rev-vdW-DF2//r²SCAN+rVV10 predicts that the reaction [C5H7O2]* + HfCl4 → Cl* + [C5H7O2]HfCl3* at a full inhibitor layer of acetylacetone (enol) (bound by Hacac + OH* → C5H7O2* + H2O; 2.0 per nm²), less one molecule per cell, on a-TiO₂ slab with 4.1 surface OH per nm² (1.46 nm² supercell) (remark: not checked against measurements; one patch of a glass that a learned potential made) has a ΔE_rxn (separated reactants → adsorbed products) of -0.91 eV.